Calculations on BaPb2V6O18 (C2, #5) (+1.5% shear, axes [001] and [010]) with PET-OMAD-S+D3(BJ) (machine-learned potential) yield a lowest optical phonon at the zone centre (negative if imaginary) of 35.09 cm⁻¹.